Calculated properties

Calculations on Y4OS3 in Cmmm with DFT-r2SCAN (remark: doubtful: the average over energy may be far from the value at the Fermi level itself, and can even change the other way) yield a density of states within about 0.2 eV of the Fermi energy of 0.350 states/eV per atom.
With r2SCAN+D3(BJ), we obtain for Au3Cu in Pm-3m (-3% uniaxial strain along [111]) (remark: doubtful) a density of states within about 0.2 eV of the Fermi energy of 0.285 states/eV per atom, a Fermi velocity averaged over the Fermi surface of 9.506 10⁵ m/s and an elastic strain energy of 5.332 meV per atom.
Experimentally, unstrained Mn3Rh (phase not stated) has an ordered moment of 3.6 μB (for Mn, 77 K, neutron diffraction). With PBEsol+SOC, we obtain for Mn3Rh in Pm-3m (+2.25% biaxial strain in the (001) plane, other dimensions held) a density of states within about 0.2 eV of the Fermi energy of 1.458 states/eV per atom, a largest atomic spin magnetic moment of 0.529 μB and a maximum magnitude of the site-projected orbital moment of 0.008 μB.
With HSEsol, we obtain for Ni2Al3 in P63/mmc (on the lattice of Ni2Si3) a density of states within about 0.2 eV of the Fermi energy of 0.351 states/eV per atom.
With DFT-r2SCAN, we obtain for TiTaSb in I4/mmm (+5.4% shear strain between [001] and [110]) a density of states within about 0.2 eV of the Fermi energy of 0.572 states/eV per atom, an elastic strain energy of 7.170 meV per atom and a τ of 2.203 GPa.
With DFT-r2SCAN, we obtain for Au3Cu2Sn in R32 a density of states within about 0.2 eV of the Fermi energy of 0.359 states/eV per atom, a directionally averaged bare plasma frequency of 5.704 eV, an ωp (basal plane) of 5.421 eV, an unscreened plasma frequency along c of 6.233 eV, a (ρλ)_avg over directions of 13.13 10⁻¹⁶ Ω m² and a resistivity–mean free path product in the basal plane of 14.66 10⁻¹⁶ Ω m².
With DFT-r2SCAN, we obtain for Mg3Pt3Ge in R-3m a density of states within about 0.2 eV of the Fermi energy of 0.383 states/eV per atom.
Calculations on Au2In2SnSb in P-4m2 with HISS yield a density of states within about 0.2 eV of the Fermi energy of 0.329 states/eV per atom.
With DFT (LDA), we obtain for Hf3C2O in P-3m1 a density of states within about 0.2 eV of the Fermi energy of 0.294 states/eV per atom.
Calculations on LaZn3Ge in Cm (on the lattice of LaAu3Ge) with DFT-r2SCAN yield a density of states within about 0.2 eV of the Fermi energy of 0.506 states/eV per atom.
With DFT-r2SCAN, we obtain for Ag2Sb in C2/c a density of states within about 0.2 eV of the Fermi energy of 0.422 states/eV per atom, a G_Hill of 5.78 GPa, a VRH-averaged elastic modulus E of 16.90 GPa, a Poisson's ratio νH in the Hill approximation of 0.462, an aggregate compressional wave velocity VP of 3.010 km s⁻¹ and a polycrystalline transverse sound velocity of 0.799 km s⁻¹.
Calculations on Y2ZnAl in P4/mmm with SCAN yield a density of states within about 0.2 eV of the Fermi energy of 0.527 states/eV per atom and a Fermi velocity averaged over the Fermi surface of 4.083 10⁵ m/s.
With DFT-PBEsol, we obtain for Nb2W3C2N3 in P3m1 a density of states within about 0.2 eV of the Fermi energy of 0.204 states/eV per atom, a G_Hill of 241.1 GPa, a VRH-averaged elastic modulus E of 594.5 GPa, a C11 of 674.1 GPa, a C12 of 200.9 GPa and a C13 of 196.0 GPa.
With SCAN, we obtain for ZrAuAl2 in P4/mmm a density of states within about 0.2 eV of the Fermi energy of 0.367 states/eV per atom and a Fermi velocity averaged over the Fermi surface of 6.660 10⁵ m/s.
Calculations on SrMg2Zn2 in C2/m with DFT-PBEsol yield a density of states within about 0.2 eV of the Fermi energy of 0.634 states/eV per atom, a G_Hill of 14.50 GPa, a VRH-averaged elastic modulus E of 38.35 GPa, a directionally averaged bare plasma frequency of 5.266 eV, a (ρλ)_avg over directions of 12.05 10⁻¹⁶ Ω m² and a Poisson's ratio νH in the Hill approximation of 0.322.
Calculations on V2InN in P63/mmc (on the lattice of Ti2InN) with OFR2 yield a density of states within about 0.2 eV of the Fermi energy of 0.896 states/eV per atom.